reaction Mo(PhEt)2* + O* → Mo(PhEt)* + cyclo[C(CH2CH3)CHCH(O)CHCHCH]* on Mo(111), PhEt: ethylbenzene by harmonic transition-state theory on optB88-vdW//rev-vdW-DF2 (remark: the same calculation in rev-vdW-DF2 missed its lab check on barriers; only an estimate, as no saddle converged) => log10 of the forward rate constant in s⁻¹ (200 °C, per site at unit coverages) 11.1, log10 of the forward rate constant in s⁻¹ (300 °C, per site at unit coverages) 11.3, log10 of the forward rate constant in s⁻¹ (400 °C, per site at unit coverages) 11.4, log10 of the backward rate constant in s⁻¹ (300 °C, per site at unit coverages) -7.8
SiCl2F(ads) → SiCl2(ads) + F(ads) on Si-terminated CoSi2(111) by rev-vdW-DF2 (remark: this method missed its lab check) => activation barrier from the adsorbed reactant 0.59 eV
4H-SiC(0001), with one H on each top Si atom, after adsorbing 6.1 HCl per nm², 0.98 nm² cell by HSE06//r2SCAN+rVV10 (remark: a rebuilt layer, which a real surface needn't reach; on the hexagonally stacked one of this polytype's two terraces; r2SCAN+rVV10 missed its lab check on level shifts) => shift of the vacuum level from the unmodified surface (against the potential deep in the slab) 0.19 eV
amorphous Si3N4 surface with 4.3 NH2 nm⁻² and 4.3 NH nm⁻², (ethylcyclopentadienyl)(pyrrolyl)ruthenium adsorbed on a full inhibitor layer of acetylacetone (enol) (bound by Hacac + NH2* → C5H7O2* + NH3; 3.4 per nm²), 1.16 nm² cell, gas at 10 Pa by transition-state theory on ωB97M-V//r2SCAN+rVV10 (remark: not checked against measurements; one patch of a glass that a learned potential made; the slab has a lower form; with estimated vibrations) => log10 of the equilibrium fractional coverage by the intact molecule, ignoring reactions (250 °C) -6.9